Substitutional bromine on the selenium site (BrSe) in gamma-InSe (R3m, No. 160) (Wyckoff 3a site with 3 In neighbours, mean distance 2.65 Å, chemical potentials set to the elemental phases) was studied in rev-vdW-DF2 with HSE06 band edges (remark: not checked against measurements), where its defect formation energy at mid-gap equals 0.34 eV and its stable charge state q at midgap E_F equals 1 e.

An N atom (bonded to 3 Si at 1.68 to 1.76 Å; 3.8 Å from the defect's centre; 3.7 Å into the amorphous Si3N4 from the interface) at a Si dangling bond (backed by two N and one O) (charge -1; 0.2 Å into the amorphous Si3N4 from the interface) in a stack of SiO2 film on Si3N4 was studied in HSE06 ΔSCF (remark: atoms' shifts narrowly missed their lab check; one small model of the interface), where its N 1s chemical shift relative to the same atom in the absence of the defect equals -0.83 eV.

Within ωB97M-V//ωB97X-D3(BJ), the gas-phase dissociation InMe(AsH3)⁻ → In(AsH3)⁻ + CH3 (remark: not checked against measurements; more diffuse functions might bind the anion more) is found to have a ΔE_diss(0 K) of 2.08 eV.

Within r2SCAN-D4//ωB97X-D3(BJ), gaseous GaMe2(OAc) (name: (acetato)dimethylgallium) (remark: not checked against measurements) is found to have an ionisation energy (vertical) of 9.57 eV and an IP_ad of 8.72 eV.

An O atom (bonded to 2 In and 2 Ga at 1.90 to 2.46 Å) in non-crystalline In-Ga oxide of metal composition In:Ga = 2:1 (pristine, quenched model 2) was studied in HSE06 on r2SCAN geometries (remark: such values missed their lab check; a learned potential made the glass), where its C_Q(¹⁷O) equals -3.97 MHz.

An O atom (neighbours Ga at 1.92 Å (which has 3 O), Ga at 1.97 Å (5 O), Zn at 2.01 Å (4 O), Zn at 2.08 Å (5 O); 3.18 Å from the defect) at an O vacancy (charge +1; the missing O was bonded to 1 Ga and 3 Zn; nearest metals Ga at 1.9 Å, Zn at 2.5 Å, Zn at 2.6 Å, Zn at 2.7 Å and Ga at 3.6 Å) in non-crystalline Ga-Zn oxide of metal composition Ga:Zn = 1:1 was studied in HSE06 on r2SCAN geometries (remark: a learned potential made the glass; this form is never the stable one in HSE06), where its integrated s spin density within the atom's PAW sphere equals 0.007 electrons and its p-projected spin density integrated over the atomic PAW sphere equals 0.050 electrons.

Ir (fcc) sigma-3 (111)[1-10] symmetric tilt grain boundary containing O (one solute per 0.77 nm² of boundary area) was studied in RPBE (remark: only its sign in r2SCAN was checked against measurements), where its change in ideal work of separation per segregant atom, Rice-Wang thermodynamic model, segregant at its most favourable site on either fracture surface (negative if embrittling) equals -3.54 eV.

the reaction AlH2Cl* → AlHCl* + H* on Cu(111) was studied in RPBE//rev-vdW-DF2, where its intrinsic activation energy of the surface step, from the adsorbed reactant equals 0.02 eV and its saddle-point energy with respect to the gaseous reactant equals -0.98 eV.